DFT results

According to r²SCAN, hexagonal CuLaSb (P6$_3$/mmc) has a volume per atom of 25 Å³/atom.